Computed values

compound & symmetry & system & functional & result \\
\hline
SrCu₂Sb₂(100) slab & P4/nmm & 6.9 Å thick film & DFT (PBE) & mean NN distance 2.776 Å; extent of the slab's atomic coordinates along the surface normal 4.971 Å; minimum interatomic distance 2.582 Å \\
Ge₂N₂O(010) slab & Cmc2₁ & 5.8 Å thick film & DFT (PBE) & mean NN distance 1.772 Å; extent of the slab's atomic coordinates along the surface normal 4.380 Å; minimum interatomic distance 1.736 Å \\
Al₂Si₂O₇ & - & (001) thin film, around 9 Å in thickness, indices relative to the ordered structure's axes, outermost Al exchanged for In & DFT (PBEsol) & mean NN distance 1.670 Å; vertical height h between the lowest and highest atoms 7.558 Å; substituent–host NN distance in the slab 1.937 Å \\
Hf₅CN₄(110) slab & I4/m & 5.1 Å thick film & DFT (PBE) & mean NN distance 2.148 Å; extent of the slab's atomic coordinates along the surface normal 4.043 Å; minimum interatomic distance 2.119 Å \\
alpha-B(0001) slab & - & 4.2 Å thick film & DFT (r2SCAN) & mean NN distance 1.704 Å; extent of the slab's atomic coordinates along the surface normal 2.618 Å; minimum interatomic distance 1.656 Å \\
SrAg2Si2 & I4/mmm & (100) surface, 4.3 Å film & DFT (LDA) & mean NN distance 2.537 Å; extent of the slab's atomic coordinates along the surface normal 2.226 Å; minimum interatomic distance 2.311 Å \\
ordered In₀.₅Al₀.₅N(112̄0) slab & P3m1 & 10.0 Å thick film & DFT (PBE) & mean NN distance 1.933 Å; extent of the slab's atomic coordinates along the surface normal 8.751 Å; minimum interatomic distance 1.819 Å \\
PtS₂ & P3̄m1 & 2D sheet, number of layers: 3 & PBE+D3(BJ) & mean NN distance 2.393 Å; vertical height h between the lowest and highest atoms 11.92 Å; mean interlayer spacing ⟨d⟩ 4.729 Å \\
YbZrSi₂(010) slab & Amm2 & 8.2 Å thick film & DFT (PBE) & mean NN distance 2.636 Å; extent of the slab's atomic coordinates along the surface normal 6.894 Å; minimum interatomic distance 2.388 Å \\
HfCoNiSi2 & I-4m2 & (100) surface, 3.7 Å film & DFT (PBEsol) & mean NN distance 2.239 Å; extent of the slab's atomic coordinates along the surface normal 3.018 Å; minimum interatomic distance 2.189 Å \\
SrSi₂(112̄0) slab & R3̄m & 3.9 Å thick film & DFT (PBEsol) & mean NN distance 2.529 Å; extent of the slab's atomic coordinates along the surface normal 2.271 Å; minimum interatomic distance 2.253 Å \\
ordered Ta₀.₅Nb₀.₅Te₄(100) slab & P422 & 6.5 Å thick film & DFT (PBEsol) & mean NN distance 2.852 Å; extent of the slab's atomic coordinates along the surface normal 4.293 Å; minimum interatomic distance 2.822 Å \\
NaCl-type SnSe(001) slab & - & 12.0 Å thick film & DFT (r2SCAN) & mean NN distance 2.714 Å; extent of the slab's atomic coordinates along the surface normal 9.146 Å; minimum interatomic distance 2.712 Å \\
Mg2ZnO3 & P-3m1 & (10-10) surface, 10.3 Å film & DFT (LDA) & mean NN distance 1.970 Å; extent of the slab's atomic coordinates along the surface normal 9.324 Å; minimum interatomic distance 1.860 Å \\
hcp Li(0001) slab & - & 12.7 Å thick film & DFT (PBE) & mean NN distance 2.990 Å; extent of the slab's atomic coordinates along the surface normal 9.803 Å; minimum interatomic distance 2.979 Å \\
Pt₂InAs(100) slab & Pmn2₁ & 3.7 Å thick film & DFT (PBEsol) & mean NN distance 2.515 Å; extent of the slab's atomic coordinates along the surface normal 2.899 Å; minimum interatomic distance 2.458 Å \\